Compound; Symmetry; Theory; Result; measured
Hf3SiGe2O12; P2, No. 3; DFT-PBEsol; calculated energy gap 4.29 eV; -
Au3As; Pm-3m, No. 221; SCAN; cell volume per atom 17.5 Å³ per atom; -
Ga3Au; Fm-3m, No. 225; DFT-PBEsol; "near-Fermi-level density of states (DOS, window half-width ≈ 0.2 eV) 0.344 states/eV per atom; Fermi velocity averaged over the Fermi surface 11.10 10⁵ m/s"; -
frankdicksonite (barium fluoride); -; DFT-PBE; "arithmetic mean of the Voigt and Reuss shear moduli 23.77 GPa; Young's modulus (Voigt–Reuss–Hill average) 62.16 GPa; elastic stiffness constant C11 86.60 GPa; elastic stiffness constant C12 37.38 GPa; elastic stiffness constant C44 23.23 GPa"; shear modulus = 25 GPa, Young's modulus = 65.3 GPa (single crystal, in the (111) plane, from single-crystal elastic compliances), C11 = 92 GPa (single crystal, 298 K), C12 = 40 GPa (CaF2 type, single crystal, 298 K), C44 = 25.3 GPa (293 K)